| crystal | space group | functional | remark | result |
|---|---|---|---|---|
| CsHoK2O8P2 | P-3m1, #164 | HSE06, on the structure from r²SCAN | - | electronic permittivity in HSE06 2.62 |
| Se4TeZn5 | I-4m2, #119 | r²SCANh | without LO-TO splitting | highest zone-center phonon 237 cm-1 |